Computed values

PBE0-D3(BJ)//ωB97X-D3(BJ) gives gaseous BCl(OH)2 (name: chlorodihydroxyborane) (remark: not checked against measurements) a vertical ionisation energy (VIE) of 11.89 eV and an adiabatic ionization energy of 11.33 eV.

rev-vdW-DF2 predicts that gaseous C16H48O2Si8 (SMILES C[Si](C)(C)O[Si]1(C)[Si](C)(C)[Si](C)(C)[Si](C)(O[Si](C)(C)C)[Si](C)(C)[Si]1(C)C) (from the crystal with space group P21/c, 2 formula units per primitive cell) has a dipole moment μ of 0.20 D, a mean r(Si–O) of 1.665 angstrom, a mean r(Si–C) of 1.891 angstrom and a mean Si-Si bond length of 2.357 Å.

rev-vdW-DF2 on r²SCAN+rVV10 geometries predicts that the reaction P=O + HF → P(F)-OH of one molecule with one P=O bond in BPSG oxide with atomic ratios B/Si = 3/14 and P/Si = 2/14 (simulation cell Si₂₈B₆P₄O₇₅) (attack on P with 4 O ligands, at one double bond of length 1.45 Å selected for a low TS, its O attached to 1 P) (remark: barely checked against measurements; the glass is a bond-switching model; other bonds change too; probably about 0.2 eV too low, to judge by coupled cluster on molecules; the highest of 2 saddles; a higher saddle may lie on the way) has a transition state energy ETS (referenced to the free gas and pristine glass) of 0.12 eV and an activation energy Ea from the lowest-energy pre-reaction state at the bond of 0.66 eV.

scalar-relativistic Hartree-Fock predicts that the Ge + Ta system (two neutral atoms in free space) (b = 0 trajectory on the lowest electronic state found, as a function of relative translational energy) (remark: not checked against measurements) has a r_min at 300 eV of 0.890 angstrom, a r_min at 1000 eV of 0.663 angstrom and a r_min at 3000 eV of 0.4875 angstrom.

transition-state theory on optB88-vdW//r²SCAN+rVV10 predicts that the reaction [CH3S]* + MoCl5 → Cl* + [CH3S]MoCl4 at a full inhibitor layer of methanethiol (bound by MeSH → CH3S* + ½ H2; 8.1 per nm²), less one molecule per cell, on clean W(110) surface (1.48 nm² periodic slab, gas held at 10 Pa) (remark: not checked against measurements; each molecule is taken to wait as the bound ion; from a constrained structure, not a true saddle; the products lie above the transition state; the reference layer relaxed to a lower form; with estimated vibrations) has a log10 γ (γ = reaction probability per collision) at 400 °C of -1.9.

HSE06 on r²SCAN geometries gives an In atom (bonded to 5 O and 1 H; to 6 O without the defect; 1.89 Å from the defect) at an O vacancy holding two H (charge 0; as two H on metals; the missing O was bonded to 2 In and 1 Ga; nearest metals Ga at 1.8 Å, In at 2.1 Å, Zn at 3.0 Å, In at 3.2 Å and Zn at 3.4 Å) in amorphous indium gallium zinc oxide with an atomic ratio of In:Ga:Zn = 5:1:6 (remark: such values missed their lab check, which had only other elements; a learned potential made the glass; includes a lasting rearrangement of the glass) a nuclear quadrupole interaction constant C_Q(¹¹⁵In) of 150 MHz.

r²SCAN predicts that a Ga atom (bonded to 5 O; 2.46 Å from the defect) at interstitial H (charge -1; as a hydroxyl; nearest metals Ga at 2.5 Å, In at 2.6 Å, In at 2.7 Å, Ga at 2.8 Å and In at 3.1 Å) in amorphous indium gallium zinc oxide with an atomic ratio of In:Ga:Zn = 4:1:1 (remark: not checked against measurements; a learned potential made the glass; metals trap two of the electrons, and in HSE06 such forms are almost never as stable as charge +1; includes a lasting rearrangement of the glass; without the cell's charged background, about 0.2 eV higher per unit of positive charge; with the core hole its sign may differ) has an initial-state contribution to the Ga 1s binding energy shift from the average over Ga atoms in the defect-free film of -0.04 eV and a Ga 1s binding energy shift in the initial-state approximation, relative to the same atom without the defect of 0.08 eV.

ωB97M-V/SMD//B3LYP-D4 with 12 explicit outer waters gives the aqueous-phase redox equilibrium [MnCl₂(H₂O)₄]⁺ + e⁻ ⇌ [MnCl₂(H₂O)₄]⁰ (remark: the method's mean absolute error on like measurements is 0.19 V) a standard redox potential (vs. SHE) of 1.67 V.

ωB97M-V//ωB97X-D3(BJ) gives gas-phase HI activation by RhCl(PF₃)₂ through oxidative addition to yield RhHClI(PF₃)₂ (remark: this method missed its lab check on transition metals' reaction enthalpies) a ΔrH(298 K) of -90.2 kJ/mol, a ΔrG(100 °C, 1 bar) of -33.7 kJ/mol, a ΔrG(200 °C, 1 bar) of -18.3 kJ/mol, a ΔrG(300 °C, 1 bar) of -3.0 kJ/mol and a ΔrG(400 °C, 1 bar) of 12.2 kJ/mol.

optB88-vdW//PBE0-D3(BJ) predicts that the gas-phase reaction Rh(acac)3 → Rh(acac)2(CH3) + CH3C(O)CHCO (acac: acetylacetonate) (remark: not checked against measurements) has a ΔrH(298 K) of 196.8 kJ/mol.

harmonic transition-state theory on RPBE//rev-vdW-DF2 predicts that the reaction CH3Cl* → CH3* + Cl* on Si-terminated TiSi(210) (axes b < c < a) has a log10(kf/s⁻¹) at 200 °C of 1.9, a log10(kf/s⁻¹) at 300 °C of 3.8, a log10(kf/s⁻¹) at 400 °C of 5.2, a log10(k_rev/s⁻¹) at 300 °C, per site at unit coverages of -4.2 and a log10 of the reaction probability per gas-surface collision at 300 °C of -10.6.

r²SCAN+rVV10 predicts that a perovskite cell of 4 SrTiO₃ units with 1 of its strontium atoms replaced by cadmium (stress-free, space group Cm, pseudocubic axes a ≤ b ≤ c) (remark: not checked against measurements) has a lattice parameter along the a axis of 3.856 angstrom, a unit-cell dimension b of 3.868 angstrom, a c lattice parameter of 3.891 angstrom, a formula-unit volume of 58.04 Å^3 and a ⟨B–X–B⟩ angle (B = octahedral cation, X = bridging anion) of 162.0 degrees.

rev-vdW-DF2 gives the Sc_Mo defect 3.1 Å beneath the Si-terminated surface of tetragonal MoSi₂(112) a height of Sc relative to the top atomic plane of the clean surface of -2.77 angstrom, an off-center displacement of Sc of 0.30 angstrom, a d_min(Sc–Si) of 2.65 angstrom, a d_min(Sc–Mo) of 3.01 angstrom, a net charge on scandium (Bader partitioning) of 1.29 e and a maximum host-atom displacement Δr_max of 1.01 angstrom.

optB86b-vdW predicts that a 4-layer stack of MoSe2 in AbA BcB CbC AcA stacking (sites lettered from the bottom, anions in capitals) (remark: not checked against measurements) has a change in average atomic-site electrostatic potential from layer 1 to layer 2 (numbered from the bottom up) of -41.3 mV, a change in average atomic-site electrostatic potential from layer 2 to layer 3 (numbered from the bottom up) of 0.0 mV and a change in average atomic-site electrostatic potential from layer 3 to layer 4 (numbered from the bottom up) of 41.3 mV.

PBEsol gives the band of the Si-O stretch of O bonded to C and Si (mixed with the motion of the slab's own bonds; O-C stretch of CH3 bonded to O; 8 modes per cell) on α-cristobalite SiO₂(101) surface with 4.9 OCH₃/nm² (supercell cross-section 1.6 nm²) (remark: such values missed their lab check in r2SCAN+rVV10; less sure, as it couples to atoms that were held) an intensity-weighted average harmonic wavenumber of 819 cm-1.

PBEsol predicts that TiSi₂ (Strukturbericht C54), (113) twin boundary, B on Si site (solute coverage of one atom per 0.72 nm², a < b < c setting) (remark: not checked against measurements; the solute relaxes over 1 Å off that site) has a ΔE_seg for the lowest-energy segregation site, bulk TiSi₂ substitutional reference (negative = attractive) of -1.66 eV.

r²SCAN gives wurtzite-structure AlN containing 8.33 at.% magnesium and 8.33 at.% zirconium relative to total cations ((0001) film, εxx = εyy = +1%, single SQS cell (Al₄₀Mg₄Zr₄N₄₈)) (remark: the same calculation in r2SCAN+rVV10 missed its lab check) a piezoelectric coupling coefficient kt^2 of 13.5 %.

r²SCAN gives ruthenium on the rhodium sublattice at the γus configuration for (111) slip by 1/6[112̄] in cubic metallic rhodium (space group Fm3̄m, no. 225) a Bader charge of Ru at the site nearest the fault plane of 0.23 e, a dNN(Ru), site closest to fault plane of 2.629 angstrom, a Bader charge of Ru far from the fault of 0.24 e, a shortest interatomic distance to Ru at a site far from the fault of 2.673 angstrom and a V_rel (far from the fault) of -0.3 Å^3.

r²SCAN gives the H_i–P_Cu defect pair in cubic copper (space group Fm3̄m, no. 225) (supercell of 108 sites, pair distance 3.16 Å, 3 shared host neighbours, H with 6 neighbouring Cu) a relaxation volume change ΔV_rel on pairing of 0.4 Å^3, a maximum displacement d_max of the host atoms of 0.04 angstrom, a partial charge on hydrogen from Bader analysis of -0.29 e, a minimum H-Cu distance of 1.83 angstrom, a partial charge on phosphorus from Bader analysis of -0.58 e and a minimum P-Cu distance of 2.48 angstrom.

r²SCAN ΔSCF on HSE06 geometries predicts that an O atom (bonded to 2 Si at 1.61 to 1.68 Å with an angle of 131°; 3.1 Å from the defect's centre; 1.4 Å into the amorphous SiO2 from the interface) at a Si dangling bond (backed by three Si, a centre of the Pb family) (charge -1; 0.7 Å into the Si from the interface) in a stack of SiO2 on Si(001) under 1.5% biaxial tension (remark: atoms' shifts narrowly missed their lab check; one small model of the interface) has an O 1s CLS vs. mean BE inside defect-free a-SiO₂ of -1.57 eV.

binary-encounter-Bethe (BEB) theory on Hartree-Fock orbitals with an ωB97M-V threshold gives gaseous SeCl(SH) (name: chloro(sulfanyl)selenium) (remark: not checked against measurements) an electron-impact TICS at 70 eV of 11.0 Å², an electron-impact TICS at 100 eV of 10.3 Å², an electron-impact TICS at 200 eV of 7.74 Å², an electron-impact TICS at 500 eV of 4.34 Å² and an electron-impact TICS at 1000 eV of 2.58 Å².

DLPNO-CCSD(T)/CBS//B3LYP-D4 plus ωB97M-V/SMD solvation gives the aqueous cleavage of the Si-Si bond of SiH3-SiH3 (a cluster model of silicon) by HF with acetic acid (adduct-free direct pathway, 1 M etchant as a preformed complex, 3 added explicit waters) (remark: this method missed its lab check) a reactant-complex free energy at 25 °C, referenced to the free reactants of 31.8 kJ/mol, a transition-state free energy relative to infinitely separated reactants at 25 °C (Si–F bond forms as Si–Si bond breaks, with 4 H transfers) of 114.0 kJ/mol and a product-complex free energy at 25 °C, referenced to the free reactants of -56.5 kJ/mol.

ωB97M-V//ωB97X-D3(BJ) gives the gas-phase fragmentation of the rearranged PdBr₂⁺ cation to Br⁺ and neutral PdBr (remark: not checked against measurements) a ΔE_diss(0 K) of 4.21 eV.

ωB97M-V//ωB97X-D3(BJ) predicts that gaseous CF3OCF=CF2 (name: perfluoro(methyl vinyl ether)) has a vertical ionisation energy (VIE) of 10.43 eV, an adiabatic ionization energy of 9.41 eV and an EA_adiab of 0.30 eV.